According to r²SCAN, intermetallic NiIr₃Zn₄ [No. 139] has a quadrupole coupling size (Zn) of 4.58 MHz and a highest NQR line (Zn) of 1.23 MHz.
At the r2SCAN+rVV10 level, Cs₂KRuCl₆ (cesium potassium ruthenium chloride) [No. 225] shows a quadrupole coupling size (K) of 0.047 MHz, a highest NQR line (K) of 0.024 MHz, a field gradient Vzz (Ru) of 18.5 ×10²¹ V/m², a field gradient's asymmetry (Ru) of 0.05, a quadrupole coupling size (Ru) of 206 MHz and a highest NQR line (Ru) of 61.7 MHz.
According to r²SCAN, LaGaPoO₆ [No. 163] has a quadrupole coupling size (O) of 6.47 MHz and a highest NQR line (O) of 1.82 MHz.
At the r²SCAN level, Ta₂Ru₅B₂As [No. 127] shows a quadrupole coupling size (B) of 0.260 MHz, a highest NQR line (B) of 0.133 MHz, a field gradient Vzz (As) of 6.16 ×10²¹ V/m², a field gradient's asymmetry (As) of 0.00, a quadrupole coupling size (As) of 46.3 MHz and a highest NQR line (As) of 23.1 MHz.
At the r²SCAN level, KCuPaS₄ (potassium copper protactinium sulfide) [No. 11] shows a quadrupole coupling size (Cu) of 24.0 MHz and a highest NQR line (Cu) of 13.4 MHz.
According to r2SCAN+rVV10, Rb2Na2SI2 [I4/mmm] has a quadrupole coupling size (Na) of 8.54 MHz, a highest NQR line (Na) of 4.27 MHz, a field gradient Vzz (S) of -2.27 ×10²¹ V/m², a field gradient's asymmetry (S) of 0.00, a quadrupole coupling size (S) of 3.80 MHz and a highest NQR line (S) of 1.90 MHz.
According to r²SCAN, RuSbO4 [I41md] has a quadrupole coupling size (Sb) of 81.6 MHz and a highest NQR line (Sb) of 24.5 MHz.
According to r²SCAN, BaInNpO6 [P-31c] has a quadrupole coupling size (In) of 63.8 MHz, a highest NQR line (In) of 10.6 MHz, a field gradient Vzz (Np) of 2.17 ×10²¹ V/m², a field gradient's asymmetry (Np) of 0.00, a field gradient Vzz (O) of 2.86 ×10²¹ V/m² and a field gradient's asymmetry (O) of 0.87.
According to r²SCAN, Mg₂AsH [No. 11] has a quadrupole coupling size (H) of 0.075 MHz and a highest NQR line (H) of 0.057 MHz.
At the r2SCAN+U+rVV10 level, MnTcCl6 [C2] shows a quadrupole coupling size (Tc) of 1.93 MHz and a highest NQR line (Tc) of 0.316 MHz.
According to r2SCAN+U, KCoO₂ (potassium cobalt oxide) [No. 129] has a quadrupole coupling size (Co) of 129 MHz and a highest NQR line (Co) of 27.7 MHz.
At the r²SCAN level, intermetallic ScPdZn [No. 63] shows a quadrupole coupling size (Zn) of 19.7 MHz and a highest NQR line (Zn) of 5.64 MHz.
According to r2SCAN+U, K₂NaPuF₆ (potassium sodium plutonium fluoride) [No. 14] has a quadrupole coupling size (Na) of 0.770 MHz and a highest NQR line (Na) of 0.390 MHz.
According to r2SCAN+U, LiCuPu₂O₈ (lithium copper plutonium oxide) [No. 65] has a quadrupole coupling size (Cu) of 71.9 MHz and a highest NQR line (Cu) of 36.6 MHz.
According to r²SCAN, BaSrRhO3 [C2/m] has a quadrupole coupling size (Sr) of 9.63 MHz, a highest NQR line (Sr) of 1.53 MHz, a field gradient Vzz (Rh) of -11.0 ×10²¹ V/m² and a field gradient's asymmetry (Rh) of 0.97.
According to r²SCAN, In2Ga [C2/m] has a quadrupole coupling size (Ga) of 8.67 MHz and a highest NQR line (Ga) of 4.35 MHz.
According to r2SCAN+rVV10, Rb₂KAmCl₆ (rubidium potassium americium chloride) [No. 166] has a quadrupole coupling size (K) of 2.51 MHz, a highest NQR line (K) of 1.26 MHz, a field gradient Vzz (Cl) of 2.41 ×10²¹ V/m², a field gradient's asymmetry (Cl) of 0.32, a quadrupole coupling size (Cl) of 4.76 MHz and a highest NQR line (Cl) of 2.42 MHz.
According to r²SCAN, Sr₂Rh₅InB₂ (strontium rhodium indium boride) [No. 127] has a quadrupole coupling size (In) of 163 MHz, a highest NQR line (In) of 27.2 MHz, a field gradient Vzz (B) of 0.35 ×10²¹ V/m², a field gradient's asymmetry (B) of 0.50, a quadrupole coupling size (B) of 0.342 MHz and a highest NQR line (B) of 0.178 MHz.
According to r²SCAN, sodium zinc phosphate [No. 14] has a quadrupole coupling size (Zn) of 4.19 MHz, a highest NQR line (Zn) of 1.12 MHz, a field gradient Vzz (P) of 0.70 ×10²¹ V/m² and a field gradient's asymmetry (P) of 0.07.
At the r²SCAN level, intermetallic LaScPd₄ [No. 63] shows a quadrupole coupling size (Sc) of 3.03 MHz and a highest NQR line (Sc) of 0.582 MHz.
At the r²SCAN level, Na₃Ca₂ZrO₆ (sodium calcium zirconium oxide) [No. 12] shows a quadrupole coupling size (Zr) of 15.1 MHz and a highest NQR line (Zr) of 4.48 MHz.
According to r²SCAN, 2H delafossite AuAlO₂ has a quadrupole coupling size (O) of 3.41 MHz and a highest NQR line (O) of 1.02 MHz.
According to r²SCAN, ZnGaAlO₄ (zinc gallium aluminum oxide) [No. 74] has a quadrupole coupling size (Ga) of 11.3 MHz, a highest NQR line (Ga) of 5.91 MHz, a field gradient Vzz (Al) of -0.65 ×10²¹ V/m², a field gradient's asymmetry (Al) of 0.62, a quadrupole coupling size (Al) of 2.29 MHz and a highest NQR line (Al) of 0.645 MHz.
At the r²SCAN level, BiMoO₄F [No. 14] shows a quadrupole coupling size (Mo) of 1.99 MHz, a highest NQR line (Mo) of 0.529 MHz, a field gradient Vzz (F) of 6.72 ×10²¹ V/m² and a field gradient's asymmetry (F) of 0.39.